* gas-phase reaction VBr4 + NH3 → VBr3(NH2) + HBr: ωB97M-V//PBE0-D3(BJ) (remark: not checked against measurements) Gibbs energy of reaction at 500 K and 1 bar 20 kJ/mol, Gibbs energy of reaction at 700 K and 1 bar 15 kJ/mol